- MgZnSnSiAs4 (I-4), light: sun, lifetime: 1, gap: HSE06, bands: semilocal: HSE06, with r2SCAN's spin-orbit correction calculated bandgap of the PV cell absorber 1.53 eV